First-principles data

A Zn atom (bonded to 4 O; 3.29 Å from the defect) at an O vacancy (charge +2; the missing O was bonded to 1 In and 3 Zn; nearest metals In at 2.0 Å, Zn at 2.0 Å, Zn at 2.3 Å, Zn at 3.1 Å and Zn at 3.2 Å) in low-density amorphous structure of InGaZnO₄ at 4.75 grams per cubic centimetre was studied in LAK on r2SCAN geometries (remark: such values missed their lab check; a learned potential made the glass), where its quadrupole coupling C_Q of ⁶⁷Zn equals -22.3 MHz.

Within scalar-relativistic r2SCAN, an isolated Zn⁰–Xe⁰ atom pair (lowest unrestricted SCF solution located) is found to have a net number of unpaired spins (0.8 Å apart) of 0.00, a net number of unpaired spins (0.9 Å apart) of 0.00, a net number of unpaired spins (1 Å apart) of 0.00, a net number of unpaired spins (1.1 Å apart) of 0.00, a net number of unpaired spins (1.2 Å apart) of 0.00 and a net number of unpaired spins (1.3 Å apart) of 0.00.

Within r2SCAN+rVV10 + SOC, interstitial carbon within the layer of free-standing single-layer 2H-MoS₂ (remark: the same atoms are lower as another defect; such values missed their lab check) is found to have a transition level above valence band (+2/+1) of 0.20 eV, a transition level below conduction band (+2/+1) of 1.53 eV, a transition level relative to the vacuum level (+2/+1) of -5.92 eV, a transition level above valence band (+1/0) of 0.05 eV, a transition level below conduction band (+1/0) of 1.68 eV and a transition level relative to the vacuum level (+1/0) of -6.07 eV.

C out-diffusion at the Mo(110) surface (θ_C = 1.8 nm⁻², IS: lowest subsurface minimum at depth ≤ 2.15 Å, FS: lowest on-surface minimum) was studied in BEEF-vdW + harmonic transition-state theory on rescaled rev-vdW-DF2 geometries and vibrations, where its log10 of the rate constant in s⁻¹ (200 °C) equals 2.7, its log10 of the rate constant in s⁻¹ (300 °C) equals 4.5 and its log10 of the rate constant in s⁻¹ (400 °C) equals 5.8.

HfCl₄ at the OH-terminated 4H-SiC(0001) surface, one OH per topmost Si (non-dissociative adsorption, θ = 1.02 nm⁻²) was studied in ωB97M-V//r2SCAN+rVV10 (remark: not checked against measurements; an idealized termination), where its adsorption energy (negative if bound) equals -0.48 eV.

Hf₀.₅Zr₀.₅O₂ (polar orthorhombic Pca2₁) doped with Zn on 3.12% of the cation sublattice and charge-balanced by vacancies on 1.56% of O sites ((111) film, in-plane biaxial strain 0%, a single quasi-random Zr₁₆Hf₁₅ZnO₆₃ configuration) was studied in PBEsol (remark: not checked against measurements), where its mean static permittivity (at fixed strain) equals 24.4, its static permittivity normal to the film (at fixed strain) equals 24.5, its mean optical permittivity equals 5.29, its static permittivity along the long axis a (at fixed strain) equals 21.2, its static permittivity along b (at fixed strain) equals 26.4 and its static permittivity along the polar axis c (at fixed strain) equals 25.7.

LiZnGe (P6̄m2) (r²SCAN geometry) was studied in r2SCAN + SOC + Boltzmann transport with a constant mean free path (remark: not checked against measurements), where its transverse orbital magnetoresistance Δρ/ρ (averaged over three axes, with field times mean free path at 100 T nm) equals 1.2 %, its transverse orbital magnetoresistance Δρ/ρ (averaged over three axes, with field times mean free path at 1000 T nm) equals 39 %, its longitudinal orbital magnetoresistance Δρ/ρ (averaged over three axes, with field times mean free path at 100 T nm) equals 0.27 % and its longitudinal orbital magnetoresistance Δρ/ρ (averaged over three axes, with field times mean free path at 1000 T nm) equals 7.3 %.

A Cl atom (bonded to Si; one of 3 alike) of intact adsorbed Si2Cl6 on bare MgO(100) surface (coverage 0.71 × 10¹⁴ cm⁻²) was studied in HSE06 ΔSCF on r2SCAN+rVV10 geometries (remark: not checked against measurements; a bond of the surface opens), where its core-level Cl 2p3/2 binding-energy shift (relative to Cl bonded to Si in gaseous Si2Cl6) equals -2.15 eV.

Within r2SCAN on r2SCAN+rVV10 geometries, a Cl atom (bonded to Si) of intact adsorbed SiCl4 on bare (0001)-oriented ruthenium surface (coverage 0.99 × 10¹⁴ cm⁻²) (remark: at best metastable, as a reacted form is lower; a charge-transfer final state, so the main line may lie higher) is found to have a Bader charge of Cl (with the core hole, counting its charge) of -0.12 e and an adsorbate's gain of Bader electrons with the core hole (which overstates the charge transfer) of 0.81.

gaseous BCl2(NHtBu) (name: (tert-butylamino)dichloroborane) was studied in r2SCAN-D4//ωB97X-D3(BJ) (remark: not checked against measurements; the ion is at best metastable; a dipole-bound anion wouldn't show in this basis), where its adiabatic electron affinity equals -0.39 eV.

Within ωB97M-V/SMD//B3LYP-D4, the aqueous cleavage of the Hf-N bond of Hf(OH)3-NH2 (a cluster model of the oxidised surface of a nitride of Hf) by OH⁻ (3 further explicit waters, etchant at 1 mol/L, hydrolysis) (remark: this method missed its lab check; the metal has fewer neighbors than in many solids, so may react far more easily than its film; the metal may hold too few waters; ωB97M-V's barriers on metals are below measured ones) is found to have a gas-phase electronic part of the Gibbs energy barrier at 25 °C of -12.5 kJ/mol, a continuum solvation part of the Gibbs energy barrier at 25 °C of 53.0 kJ/mol, a zero-point part of the Gibbs energy barrier at 25 °C of 1.5 kJ/mol, a thermal enthalpy part of the Gibbs energy barrier at 25 °C of -3.1 kJ/mol and an entropic (-TΔS) part of the Gibbs energy barrier at 25 °C of 8.1 kJ/mol.

an O vacancy in amorphous Ga-Zn oxide (Ga:Zn = 5:1) (mean over 18 sites with 3 Ga around the O site) was studied in HSE06 (remark: a learned potential made the glass; not checked against measurements; the RPA puts such levels lower in energy), where its transition level below conduction band (+2/0, with both charges kept at one site) equals 0.67 eV.